Simulation summary

B3LYP-D4/C-PCM run on the first intermediate in the aqueous cleavage of the Si-N bond of Si(NH2)(OH)2-NHSiH3 (a cluster model of silicon nitride) by H3PO4 with H3O⁺, 3 further explicit waters, etchant at 1 mol/L, its parts already together, associative path; at this point: adduct finished: Si(central)–N(leaving) bond length = 1.719 angstrom
optB86b-vdW on r2SCAN geometries run on Ta5N6 (space group P63/mcm), Cr on Ta's site, the lowest of the inequivalent sites (remark: not checked against measurements) finished: defect formation energy of dissolved Cr, chemical potentials fixed by bulk Cr and bulk Ta = 0.88 eV
r2SCAN+rVV10 run on otherwise Cl-covered Ge(001)-2×1, reaction SiH3CH3(g) → SiH3* + CH3* (dissociative adsorption) at the two atoms of one dimer (bare Ge and bare Ge), 2.56 nm² cell finished: transition-state interatomic distance of the Si–Ge bond made in the reaction = 2.70 angstrom, transition-state interatomic distance of the C–Ge bond made in the reaction = 2.16 angstrom, TS bond length of the Si–C bond that is cleaved = 2.17 angstrom, minimum possible magnitude of the imaginary frequency at the saddle point = 247 cm⁻¹
DD-PBE0 run on a-Ga-Zn-O (Ga:Zn = 2:1) containing an F_i defect, mean value over the sites (remark: a learned potential made the glass; not checked against measurements; a lower hop is often missed; one hop doesn't show how mobile it is) finished: minimum single-hop activation energy for F migration, q = -1 = 0.73 eV
rev-vdW-DF2 run on CH3CH2I* → C2H5* + I* on Mo(110) precovered with 4.5 N(CH3)2/nm², periodic surface cell of 1.12 square nanometres (remark: this method missed its lab check on clean surfaces' barriers; the program warned about an electronic state; the layer rearranges into a higher form than its reference, and a lower one may exist; the barrier may be too low, as DFT didn't follow the whole path) finished: ETS − EIS, with the adsorbed reactant as initial state = 0.07 eV
r2SCAN run on amorphous In-Zn oxide (In:Zn = 1:1), In atom (bonded to 5 O; to 6 O without the defect; 2.34 Å from the defect) at an O vacancy (charge +2; the missing O was bonded to 2 In and 2 Zn; nearest metals Zn at 2.1 Å, In at 2.3 Å, Zn at 2.5 Å, In at 3.0 Å and In at 3.6 Å) (remark: not checked against measurements; a learned potential made the glass; includes a lasting rearrangement of the glass; without the cell's charged background, about 0.2 eV higher per unit of positive charge; with the core hole its sign may differ) finished: In 1s XPS binding energy shift (initial-state approximation) referenced to the mean of all In sites in the defect-free film = 0.42 eV, initial-state In 1s core-level shift (CLS) from the same atom's binding energy in the pristine structure = 0.49 eV
LAK on r2SCAN geometries run on amorphous In-Ga oxide (In:Ga = 1:2), O atom (bonded to 3 Ga at 1.82 to 2.15 Å), defect-free, quenched sample 6 (remark: such values missed their lab check; a learned potential made the glass) finished: oxygen-17 quadrupolar coupling C_Q = 5.33 MHz
r2SCAN run on Si vacancy near the SiO2 interface with fully relaxed (001)-oriented Si0.25Ge0.75, 1.0 Å into the Si0.25Ge0.75 from interface 1, at a site bonded to 1 Ge + 1 O + 2 Si, Fermi level at the VBM of Si0.25Ge0.75, against Si (remark: one site in one model; includes a wider rearrangement of the stack; not checked against measurements) finished: formation energy of the -1 charge state = 2.50 eV
HSE06 on r2SCAN geometries run on heavily sulfur-doped 3C-SiC (F-43m, doping concentration 1.5×10²¹ cm⁻³, 3.12% C-site substitution), neutral dopants in a periodic supercell, undoped r2SCAN lattice parameters, without SOC (remark: not checked against measurements) finished: εF − εc for rigid undoped-host bands at matched electron concentration = 0.983 eV, density of states at the Fermi energy for a rigid-band model of the pristine host with equal electron density = 5.4e+21 per eV per cm³
r2SCAN on HSE06 geometries run on monoclinic HfO2, Pb_Hf, charge +1, spin 1/2, about C1 symmetry, nucleus: O with 3 Hf at 2.04 to 2.16 Å, 2.72 Å from the atom with the most spin (remark: in a test radical the isotropic part was over 25% off the all-electron value) finished: isotropic hyperfine parameter a for ¹⁷O = -16.3 MHz, ¹⁷O anisotropic hfi parameter (A∥ − a)/2 = -16.0 MHz
r2SCAN + T-matrix run on 4H-SiC, Pd_C, 4H polytype, C(h) site, q = 0 (remark: not checked against measurements) finished: lowest frequency of resonant phonon scattering, identified from phase shifts, sharp or broad = 3.5 THz
rev-vdW-DF2 + harmonic transition-state theory run on outward diffusion of C at the Ru(10-11) surface, 1.5 C atoms/nm², from its most stable site 2.15 to 4.3 Å deep to that up to 2.15 Å deep (remark: this method missed its lab check) finished: base-10 logarithm of the rate constant in s⁻¹ at 200 °C = -4.3, base-10 logarithm of the rate constant in s⁻¹ at 300 °C = -1.2, base-10 logarithm of the rate constant in s⁻¹ at 400 °C = 0.9
r2SCAN with a full core hole run on non-crystalline Ga-Zn oxide of metal composition Ga:Zn = 5:1, O atom (neighbours Ga at 1.86 Å (which has 4 O), Ga at 1.92 Å (5 O), Zn at 2.09 Å (5 O), Ga at 2.20 Å (6 O)), quenched structure 3, no defects, broadening of 1 eV, energy axis shifted so the ZnO peak matches experiment (remark: such values missed their lab check; a learned potential made the glass) finished: O K-edge absorption threshold (taken at a cross-section of 0.25 Mb) = 532.70 eV, normalized first moment of the O K-edge XAS spectrum over 528–548 eV = 538.96 eV, 1st peak energy in O K-XANES (of 4 peaks) = 534.8 eV, O K-edge XAS peak position (peak 2 of 4) = 538.5 eV, O K-edge photoabsorption peak location (no. 3 of 4) = 539.9 eV, energy position of peak 4 of 4 in the O K-edge X-ray absorption near-edge structure = 545.6 eV
r2SCAN-D4//ωB97X-D3(BJ) run on protonolysis reaction Zr(OH)3Cl(g) + H2O(g) → Zr(OH)4(g) + HCl(g) (remark: the same calculation in ωB97M-V missed its lab check on transition metals' reaction enthalpies) finished: enthalpy of reaction at 298 K = 43.0 kJ mol⁻¹
r2SCAN+rVV10 run on wurtzite GaN alloyed with Mg and Hf at 16.7% and 16.7% of the cation sites, respectively, (0001) layer biaxially strained by 0%, one Ga32Mg8Hf8N48 quasirandom cell, no configurational averaging finished: crystal volume per cation-sublattice site = 24.24 Å³, unit-cell c/a ratio = 1.589, u_avg (wurtzite internal parameter) = 0.3832, average biaxial film stress σf (compressive negative) = 0.0 GPa
r2SCAN run on a-SnO2 with interstitial H, EF − E_CBM = 0, Δμ = 0 with respect to ½H2 (remark: a learned potential made the glass; not checked against measurements) finished: inter-sample standard deviation of the defect formation energy at its most stable site, charge +1 = 0.10 eV, sample-to-sample standard deviation of the defect formation energy at the lowest-energy site (q = -1, only hydride configurations counted at q = -1) = 0.19 eV
rev-vdW-DF2 run on CH3Br adsorbed on Al-terminated D023-ZrAl3(110) finished: shortest Br–Al bond length between adsorbate and surface = 2.81 angstrom, longest C–H bond in the adsorbed species = 1.10 angstrom, intra-adsorbate C–Br bond length = 1.98 angstrom
r2SCAN ΔSCF on r2SCAN+rVV10 geometries run on pristine (0001) facet of β-phase Si3N4, C atom (in C2H5Ga; bonded to 2 H, C and Ga) of reacted GaEt3 (split into C2H5Ga (on N) and 2 × C2H5 (on Si)), adsorption density 0.67 nm⁻² (remark: its lab check passed, but had no case like this; the surface is metastable, as it has a lower form; other products may be lower) finished: BE(C 1s) relative to E_vac of the surface prior to adsorption (single-line experimental calibration) = 289.54 eV
optB88-vdW//rev-vdW-DF2 run on reaction Si2Cl6* → 2 SiCl3* on Si-terminated IrSi(011) (axes b < a < c) precovered with 3.8 PF3 per nm², periodic surface cell of 1.57 square nanometres (remark: the same calculation in rev-vdW-DF2 missed its lab check on clean surfaces' barriers; only an estimate, as no saddle converged) finished: ETS − EIS, with the adsorbed reactant as initial state = 2.22 eV, transition-state energy referenced to the vapour-phase reactant = 1.46 eV
r2SCAN run on Mo at the Σ7 (321)[-111] symmetric tilt grain boundary in fcc Ir, substituting on the most open Ir site, one solute atom per 0.83 nm² (remark: this method missed its lab check) finished: solute binding energy relative to a substitutional site in bulk Ir, negative if bound = 0.03 eV
r2SCAN+rVV10 run on H-covered diamond(111), neutral P atom on C's site, computational cell spanning 0.88 nm^2 (remark: this method missed its lab check; a carrier lies partly on the slab's underside; a state is metallic, and so sensitive to the k-mesh) finished: segregation energy from the eighth atomic layer to the top atomic layer (negative if favourable) = -1.86 eV, segregation energy from the eighth atomic layer to the second atomic layer (negative if favourable) = -0.99 eV, segregation energy from the eighth atomic layer to the third atomic layer (negative if favourable) = -0.30 eV, segregation energy from the eighth atomic layer to the fourth atomic layer (negative if favourable) = -0.11 eV, segregation energy from the eighth atomic layer to the top atomic layer, with that site's H gone to the gas as ½ H2 (negative if favourable) = -3.75 eV
rev-vdW-DF2 run on otherwise H-saturated Si(110) surface, band of the rock of CH3 bonded to Si (2 modes per cell) at the reacting site after the step SiH3CH3(g) → SiH3* + CH3* (at two bonded surface atoms (bare Si and bare Si)), slab model with a cell area of 1.3 nm² (remark: the product may have lower forms) finished: harmonic vibrational frequency (intensity-weighted average) = 763 cm⁻¹
HSE06 run on C (space group Fd-3m), Y on C's site, net spin 1 μB at charge 0 and 0 μB at charge -1 (remark: such energies were too low in their lab check) finished: vertical PL energy, conduction band electron captured by the defect at q = 0 = 2.52 eV, optical ionization energy (vertical) for electron detrapping from charge -1 = 3.38 eV, vertical photoluminescence energy for hole capture at charge -1 = 1.91 eV, vertical valence-band-to-defect transition energy, initial charge 0 = 2.78 eV
LAK on r2SCAN geometries run on non-crystalline Ga-Zn oxide of metal composition Ga:Zn = 1:5, O atom (bonded to 1 Ga and 2 Zn; to 1 Ga and 3 Zn without the defect; 2.71 Å from the defect) at an O vacancy (charge +2; the missing O was bonded to 1 Ga and 2 Zn; nearest metals Zn at 2.2 Å, Zn at 2.3 Å, Ga at 2.7 Å, Ga at 3.1 Å and Zn at 3.3 Å) (remark: such values missed their lab check; a learned potential made the glass; includes a lasting rearrangement of the glass) finished: oxygen-17 quadrupolar coupling C_Q = 4.35 MHz
DD-RSH-CAM run on cubic Y2O3 (space group Ia-3), Ir on Y's site, on the 8a site with 6 O neighbours at a mean 2.28 Å (remark: spin-orbit coupling matters here, and is left out; less sure for a partly filled d or f shell; the carriers may be the host's own; a charge may not be stable; the host's gap may be too wide) finished: (3-/4-) charge transition level above the VBM = 6.45 eV, (3-/4-) charge transition level below the CBM = 0.63 eV
r2SCAN run on extra H atom at an interstitial site near the amorphous ZrO2/amorphous Al2O3 interface, distance to interface 2 = 1.6 Å, in a-ZrO2, CN(O) = 1 at q = +1, CN(Zr) = 2 at q = -1, EF - E_VBM(a-ZrO2) = 0, μ referenced to H2 molecules (remark: one site in one model; the H stays a proton, with its electrons on the stack's own atoms; not checked against measurements) finished: formation energy of the 0 charge state = 1.92 eV
LAK on r2SCAN geometries run on non-crystalline Ga-Zn oxide of metal composition Ga:Zn = 1:1, O atom (bonded to 3 Ga and 1 Zn; to 3 Ga without the defect; 3.27 Å from the defect) at interstitial H (charge +1; as a hydroxyl; nearest metals Zn at 2.5 Å, Ga at 2.5 Å, Zn at 2.5 Å, Zn at 2.6 Å and Ga at 2.8 Å) (remark: such values missed their lab check; a learned potential made the glass; includes a lasting rearrangement of the glass; the sign means little, as η is near 1) finished: oxygen-17 quadrupolar coupling C_Q = -3.18 MHz
r2SCAN+rVV10//rev-vdW-DF2 run on scission of surface-bound WO2(C2H5)Cl into surface-bound WO2Cl and C2H5 on W(110) (remark: the same calculation in rev-vdW-DF2 missed its lab check) finished: ETS − EIS, with the adsorbed reactant as initial state = 0.56 eV
HSE06 on r2SCAN geometries run on non-crystalline In-Zn oxide of metal composition In:Zn = 2:1, In atom (bonded to 5 O; 2.51 Å from the defect) at an O vacancy (charge +2; the missing O was bonded to 3 In and 1 Zn; nearest metals Zn at 2.1 Å, In at 2.4 Å, In at 2.5 Å, In at 3.0 Å and Zn at 3.7 Å) (remark: such values missed their lab check, which had only other elements; a learned potential made the glass; includes a lasting rearrangement of the glass) finished: quadrupole coupling constant C_Q of ¹¹⁵In = -410 MHz
r2SCAN+rVV10 run on a rearranged form of α-cristobalite SiO2(101) with NH2, after adsorbing 2.5 HF per nm², 1.63 nm² cell (remark: from a provisional projection; the surface is metastable, as it has a lower form) finished: mean ICOHP per F-Si bond, added F with 1 Si neighbors = -8.98 eV, average F–Si ICOBI of added F atoms coordinated to 1 Si = 0.66
BEEF-vdW on rev-vdW-DF2 geometries run on unpassivated (0001) face of hexagonal La2O3, ordered monolayer of the amine C4H11N (R-NH2 → RNH2*, R = butyl) (remark: this kind of calculation missed its lab check) finished: coverage Γ of lowest E per molecule (tested at 2.99, 3.74 and 4.99) = 2.99 molecules/nm²
HSE06 run on c-In2O3, Hf_In-F_i complex, charge +1, spin 1/2, on the In site with 6 O at a mean 2.19 Å, about C1 symmetry, nucleus: In with 6 O at 2.09 to 2.23 Å, 2.13 Å from the atom with the most spin (remark: a lower, rearranged state exists; the isotropic part lacks core polarization) finished: A(¹¹⁵In) principal value (smallest in magnitude) = -86.7 MHz, ¹¹⁵In A-tensor principal component (middle in magnitude) = -89.1 MHz, largest-magnitude principal value of the ¹¹⁵In hyperfine tensor = -94.5 MHz